1. PtICl<sub>3</sub> (C2/m): r²SCAN+rVV10 electric field gradient (EFG) V<sub>zz</sub> at iodine nuclei -118 ×10²¹ V/m², iodine electric field gradient (EFG) asymmetry parameter 0.09, I quadrupolar coupling magnitude 1968 MHz, I NQR frequency ν<sub>NQR</sub> (highest line) 589 MHz
2. AgBi<sub>2</sub>RuO<sub>8</sub> (Cmmm): DFT (r2SCAN) electric field gradient (EFG) V<sub>zz</sub> at silver nuclei 7.61 ×10²¹ V/m², silver electric field gradient (EFG) asymmetry parameter 0.62, electric field gradient (EFG) V<sub>zz</sub> at bismuth nuclei 21.5 ×10²¹ V/m², bismuth electric field gradient (EFG) asymmetry parameter 0.35, Bi quadrupolar coupling magnitude 219 MHz, Bi NQR frequency ν<sub>NQR</sub> (highest line) 36.2 MHz
3. RaAgAmTe<sub>3</sub> (Cmcm): r²SCAN+rVV10 electric field gradient (EFG) V<sub>zz</sub> at silver nuclei -1.69 ×10²¹ V/m², silver electric field gradient (EFG) asymmetry parameter 0.23, electric field gradient (EFG) V<sub>zz</sub> at radium nuclei -2.83 ×10²¹ V/m², radium electric field gradient (EFG) asymmetry parameter 0.76
4. SrAl<sub>2</sub>Te<sub>4</sub> (I4/m): r²SCAN+rVV10 electric field gradient (EFG) V<sub>zz</sub> at strontium nuclei 11.4 ×10²¹ V/m², strontium electric field gradient (EFG) asymmetry parameter 0.00, Sr quadrupolar coupling magnitude 83.9 MHz, Sr NQR frequency ν<sub>NQR</sub> (highest line) 14.0 MHz, electric field gradient (EFG) V<sub>zz</sub> at aluminum nuclei -0.183 ×10²¹ V/m², aluminum electric field gradient (EFG) asymmetry parameter 0.00